Computed values

WSTe (space group R3m, rhombohedral), two-dimensional structure, N = 4 layers; PBE+D3(BJ); average nearest-neighbour interatomic distance 2.523 Å; thickness between the outermost atoms 22.65 Å; mean spacing of neighbouring layers 6.415 Å
ZrSiO₄ (space group F-43m, cubic), (110)-oriented surface, 8.8 Å thick film; DFT-PBEsol; average nearest-neighbour interatomic distance 1.672 Å; extent of the slab's atomic coordinates along the surface normal 8.691 Å; smallest interatomic separation 1.541 Å
CaZnO₂ (space group R-3m, rhombohedral), (11-20)-oriented surface, 8.0 Å thick film; DFT-r2SCAN; average nearest-neighbour interatomic distance 2.136 Å; extent of the slab's atomic coordinates along the surface normal 6.737 Å; smallest interatomic separation 1.995 Å
InGaZnO₄ (space group R3m, rhombohedral), (11-20)-oriented surface, 8.3 Å thick film; DFT-PBEsol; average nearest-neighbour interatomic distance 1.946 Å; extent of the slab's atomic coordinates along the surface normal 6.840 Å; smallest interatomic separation 1.849 Å
ordered Sn₀.₅Si₀.₅C (space group P6₃mc, hexagonal), (10-10)-oriented surface, 14.5 Å thick film; DFT-PBE; average nearest-neighbour interatomic distance 1.945 Å; extent of the slab's atomic coordinates along the surface normal 13.57 Å; smallest interatomic separation 1.739 Å
CaZnF₄ (space group Cmmm, orthorhombic), (010)-oriented surface, 3.5 Å thick film; DFT-PBEsol; average nearest-neighbour interatomic distance 2.095 Å; extent of the slab's atomic coordinates along the surface normal 2.449 Å; smallest interatomic separation 2.074 Å
CuAu-type NiPt, (110)-oriented surface, 11.5 Å thick film; DFT-PBE; average nearest-neighbour interatomic distance 2.607 Å; extent of the slab's atomic coordinates along the surface normal 9.566 Å; smallest interatomic separation 2.575 Å
TaGe₂ (space group Fddd, orthorhombic), (001)-oriented surface, 8.9 Å thick film; DFT-PBEsol; average nearest-neighbour interatomic distance 2.623 Å; extent of the slab's atomic coordinates along the surface normal 7.064 Å; smallest interatomic separation 2.552 Å